DFT results

crystal & space group & lab value & method & result \\
\hline
Ba$_{2}$Hf$_{3}$S$_{8}$ & C2/m & - & r2SCAN+rVV10 shifted to the HSE06 gap & refractive index in the long-wavelength limit 2.42; ε$_{inf}$ 5.84; index of refraction at 589 nm 2.60; long-wavelength birefringence 0.093; birefringence at a wavelength of 589 nm 0.155; E$_{onset}$ (direct absorption, α = 1/μm) 2.80 eV \\
Ca$_{6}$N$_{3}$Br$_{2}$Cl & P$\bar{3}$m1 & - & r2SCAN shifted to the HSE06 gap & refractive index in the long-wavelength limit 2.07; ε$_{inf}$ 4.31; index of refraction at 589 nm 2.16; long-wavelength birefringence 0.024; birefringence at a wavelength of 589 nm 0.023; Abbe number V$_{d}$ 17 \\
CsLiMnTe$_{2}$ & I$\bar{4}$m2 & - & r2SCAN+rVV10 shifted to the HSE06 gap & refractive index in the long-wavelength limit 2.27; ε$_{inf}$ 5.15; index of refraction at 589 nm 2.42; long-wavelength birefringence 0.080; birefringence at a wavelength of 589 nm 0.121; Abbe number V$_{d}$ 10 \\
K$_{3}$LiCu$_{2}$F$_{9}$ & P$\bar{3}$m1 & - & r2SCAN shifted to the HSE06 gap & refractive index in the long-wavelength limit 2.33; ε$_{inf}$ 5.42; long-wavelength birefringence 1.436; birefringence at a wavelength of 589 nm 2.490; E$_{onset}$ (direct absorption, α = 1/μm) 1.11 eV; calculated absorption threshold measured from the band-gap energy 0.08 eV \\
C$_{22}$H$_{14}$Br$_{2}$N$_{2}$ & Pnc2 & - & r2SCAN+rVV10 shifted to the HSE06 gap & refractive index in the long-wavelength limit 1.85; ε$_{inf}$ 3.43; index of refraction at 589 nm 1.91; long-wavelength birefringence 0.203; birefringence at a wavelength of 589 nm 0.232; Abbe number V$_{d}$ 19 \\
YBr$_{3}$ & R$\bar{3}$ & - & r2SCAN+rVV10 shifted to the HSE06 gap & refractive index in the long-wavelength limit 1.86; ε$_{inf}$ 3.47; index of refraction at 589 nm 1.91; long-wavelength birefringence 0.026; birefringence at a wavelength of 589 nm 0.029; Abbe number V$_{d}$ 27 \\
PmTb$_{3}$N$_{4}$ & P2/c & - & r2SCAN shifted to the HSE06 gap & refractive index in the long-wavelength limit 3.33; ε$_{inf}$ 11.1; index of refraction at 589 nm 2.82; long-wavelength birefringence 0.014; birefringence at a wavelength of 589 nm 0.016; E$_{onset}$ (direct absorption, α = 1/μm) 0.94 eV \\
Cs$_{2}$LiCl$_{3}$ & Cmcm & - & r2SCAN+rVV10 shifted to the HSE06 gap & refractive index in the long-wavelength limit 1.64; ε$_{inf}$ 2.70; index of refraction at 589 nm 1.66; long-wavelength birefringence 0.008; birefringence at a wavelength of 589 nm 0.009; Abbe number V$_{d}$ 50 \\
Li2InGaSe4 & I-4 & - & r2SCAN+rVV10 shifted to the HSE06 gap & refractive index in the long-wavelength limit 2.33; ε$_{inf}$ 5.45; index of refraction at 589 nm 2.48; long-wavelength birefringence 0.010; birefringence at a wavelength of 589 nm 0.021; Abbe number V$_{d}$ 11 \\
RbPaN2 & R-3m & - & r2SCAN shifted to the HSE06 gap+SOC & refractive index in the long-wavelength limit 2.37; ε$_{inf}$ 5.60; index of refraction at 589 nm 2.50; long-wavelength birefringence 0.329; birefringence at a wavelength of 589 nm 0.398; Abbe number V$_{d}$ 13 \\
Pb$_{2}$BrF$_{3}$ & C2/m & - & r2SCAN shifted to the HSE06 gap+SOC & refractive index in the long-wavelength limit 2.03; ε$_{inf}$ 4.12; index of refraction at 589 nm 2.10; long-wavelength birefringence 0.095; birefringence at a wavelength of 589 nm 0.113; Abbe number V$_{d}$ 19 \\
diopside (CaMgSi2O6) & C2/c & refractive index = 1.69 (diopside, single crystal, at 589 nm, mean of principal indices), size of the birefringence = 0.029 (diopside, single crystal, natural gem mineral) & r2SCAN shifted to the HSE06 gap & refractive index in the long-wavelength limit 1.66; ε$_{inf}$ 2.75; index of refraction at 589 nm 1.67; long-wavelength birefringence 0.030; birefringence at a wavelength of 589 nm 0.031; Abbe number V$_{d}$ 75 \\
RbGaHfSe$_{3}$ & P2$_{1}$/m & - & r2SCAN+rVV10 shifted to the HSE06 gap & refractive index in the long-wavelength limit 2.89; ε$_{inf}$ 8.36; index of refraction at 589 nm 3.91; long-wavelength birefringence 0.663; birefringence at a wavelength of 589 nm 1.933; E$_{onset}$ (direct absorption, α = 1/μm) 0.90 eV \\
PbThF$_{6}$ & P2/c & - & r2SCAN shifted to the HSE06 gap+SOC & refractive index in the long-wavelength limit 1.68; ε$_{inf}$ 2.81; index of refraction at 589 nm 1.70; long-wavelength birefringence 0.025; birefringence at a wavelength of 589 nm 0.027; Abbe number V$_{d}$ 51 \\
Rb2ThBr4Cl2 & No. 12 & - & r2SCAN+rVV10 shifted to the HSE06 gap & refractive index in the long-wavelength limit 1.76; ε$_{inf}$ 3.11; index of refraction at 589 nm 1.80; long-wavelength birefringence 0.036; birefringence at a wavelength of 589 nm 0.041; Abbe number V$_{d}$ 33 \\
K2Sc2P2O & I4/mmm & - & r2SCAN shifted to the HSE06 gap & refractive index in the long-wavelength limit 2.81; ε$_{inf}$ 7.90; index of refraction at 589 nm 3.12; long-wavelength birefringence 0.287; birefringence at a wavelength of 589 nm 1.036; E$_{onset}$ (direct absorption, α = 1/μm) 0.94 eV \\
monoclinic K$_{2}$TeBr$_{6}$ & - & - & r2SCAN shifted to the HSE06 gap+SOC & refractive index in the long-wavelength limit 2.19; ε$_{inf}$ 4.81; index of refraction at 589 nm 2.42; long-wavelength birefringence 0.007; birefringence at a wavelength of 589 nm 0.010; E$_{onset}$ (direct absorption, α = 1/μm) 2.78 eV \\
C15H11NO4 & P-1 & - & r2SCAN+rVV10 shifted to the HSE06 gap & refractive index in the long-wavelength limit 1.81; ε$_{inf}$ 3.28; index of refraction at 589 nm 1.86; long-wavelength birefringence 0.321; birefringence at a wavelength of 589 nm 0.361; Abbe number V$_{d}$ 21 \\
ordered Sr$_{0.5}$Ca$_{0.5}$Se & R$\bar{3}$m & - & r2SCAN+rVV10 shifted to the HSE06 gap & refractive index in the long-wavelength limit 2.21; ε$_{inf}$ 4.86; index of refraction at 589 nm 2.31; long-wavelength birefringence 0.002; birefringence at a wavelength of 589 nm 0.003; Abbe number V$_{d}$ 16 \\
RbClF4 & I4/mcm & - & r2SCAN shifted to the HSE06 gap & refractive index in the long-wavelength limit 1.59; ε$_{inf}$ 2.52; index of refraction at 589 nm 1.61; long-wavelength birefringence 0.166; birefringence at a wavelength of 589 nm 0.178; Abbe number V$_{d}$ 34 \\
FeSbO$_{2}$At & P2$_{1}$/m & - & r2SCAN+rVV10 shifted to the HSE06 gap & refractive index in the long-wavelength limit 2.41; ε$_{inf}$ 5.79; index of refraction at 589 nm 2.61; long-wavelength birefringence 0.093; birefringence at a wavelength of 589 nm 0.849; E$_{onset}$ (direct absorption, α = 1/μm) 1.85 eV \\
HoPSe2S2 & P-1 & - & r2SCAN+rVV10 shifted to the HSE06 gap & refractive index in the long-wavelength limit 2.44; ε$_{inf}$ 5.97; index of refraction at 589 nm 2.58; long-wavelength birefringence 0.173; birefringence at a wavelength of 589 nm 0.214; E$_{onset}$ (direct absorption, α = 1/μm) 2.95 eV \\
ordered CuI$_{0.5}$Br$_{0.5}$ & I$\bar{4}$2d & - & r2SCAN+rVV10 shifted to the HSE06 gap & refractive index in the long-wavelength limit 2.22; ε$_{inf}$ 4.94; index of refraction at 589 nm 2.34; long-wavelength birefringence 0.007; birefringence at a wavelength of 589 nm 0.008; E$_{onset}$ (direct absorption, α = 1/μm) 2.49 eV \\
CdPdF$_{6}$ & R$\bar{3}$ & - & r2SCAN shifted to the HSE06 gap & refractive index in the long-wavelength limit 1.76; ε$_{inf}$ 3.11; index of refraction at 589 nm 1.81; long-wavelength birefringence 0.027; birefringence at a wavelength of 589 nm 0.031; Abbe number V$_{d}$ 23 \\